Simulation summary

CN3TaV3 [P4mm]; r²SCAN; electronic density of states near the Fermi level (within about 0.2 eV) 0.741 states/eV per atom
Ba2GeSiZn2 [P-6m2]; r2SCAN+SOC; electronic density of states near the Fermi level (within about 0.2 eV) 0.212 states/eV per atom
CuTi5 [Cmmm]; GGA-PBEsol; electronic density of states near the Fermi level (within about 0.2 eV) 1.491 states/eV per atom; shear modulus (VRH average) 32.31 GPa; VRH Young's modulus 89.05 GPa; Voigt-Reuss-Hill Poisson ratio ν_VRH 0.378; longitudinal acoustic velocity (polycrystalline average) 5.549 km/s; speed of sound (shear waves, polycrystal) 2.456 km/s
GaNb [Cmcm]; r2SCAN+SOC; electronic density of states near the Fermi level (within about 0.2 eV) 0.241 states/eV per atom
ScSe2Zn [P4/mmm]; HISS; electronic density of states near the Fermi level (within about 0.2 eV) 0.312 states/eV per atom; mean magnitude of the group velocity on the Fermi surface 8.080 10⁵ m/s
AuCaSnZn2 [I4mm]; LDA; electronic density of states near the Fermi level (within about 0.2 eV) 0.424 states/eV per atom
MoGeO2 [C2/m], -1% biaxial strain in the (010) plane; GGA-PBEsol (remark: doubtful); electronic density of states near the Fermi level (within about 0.2 eV) 0.336 states/eV per atom; E_strain 1.953 meV/atom
AlIr2YZr [I-4m2], [001] axis strained uniaxially by -2.4%; vdW-DF-cx; electronic density of states near the Fermi level (within about 0.2 eV) 0.777 states/eV per atom; stress along the uniaxial loading direction (positive for tension) -3.461 GPa